DFT results

crystal	symmetry	case	method	result
monoclinic Hg₃Au₂S₄	C2/c, #15	-	r²SCAN+rVV10	net magnetic moment 0.00 μB/atom
orthorhombic MgMn₂Pt₄Sn	Cmmm, #65	-	PBE	largest atomic moment 3.77 μB; magnetisation 0.00 T; size of the spin polarisation at Fermi level 0.0 %; lead of parallel spins over the best other order -136 meV per magnetic atom
tetragonal RbIr₂Ge₂	I4/mmm, #139	-	r2SCAN	formation energy -0.32 eV/atom
monoclinic Al₂GeO₅	C2/c, #15	-	r2SCAN	formation energy -2.73 eV/atom
CaAs	P-62m	-	HSE06	calculated band gap 0.40 eV
cubic Cs₂NaMoF₆	Fm-3m, #225	gap: HSE06, wavelength: 589, thickness: 500	r²SCAN with independent particles and HSE06's gap	electronic permittivity by independent particles 2.41
tetragonal ThI₂Br₂	I-4, #82	-	r²SCAN+rVV10	net magnetic moment 0.00 μB/atom
rhombohedral V₃SnN	R-3c, #167	-	r2SCAN	net magnetic moment 0.00 μB/atom
Mn5Fe2S8	P-42m	-	r²SCAN+rVV10	net magnetic moment 1.00 μB/atom
orthorhombic Sr₃Ga₂Al₂	Immm, #71	-	r2SCAN	density 3.62 g/cm³; energy above competing phases 23 meV/atom; cohesive energy 3.01 eV/atom; states at Fermi level 0.57 per eV per atom
Gd5Sn3	P63/mcm	-	r2SCAN	formation energy -0.82 eV/atom
monoclinic CsMn₃S₄	P2, #3	-	r2SCAN	volume 29.2 Å³/atom
chalcopyrite zinc germanium dinitride	-	-	HSE06, on the structure from r²SCAN+rVV10	electronic permittivity in HSE06 5.21
rhombohedral LiMn₂VO₆	R3, #146	transition: Curie	r²SCAN+rVV10 fit to orders, mean field	mean-field Curie temperature by the fit to orders 316 K
cubic Lu₂MnGa₆	Fm-3m, #225	-	PBE	net magnetic moment 0.24 μB/atom
monoclinic AlBP₂O₈	C2, #5	-	r2SCAN	bulk modulus 33 GPa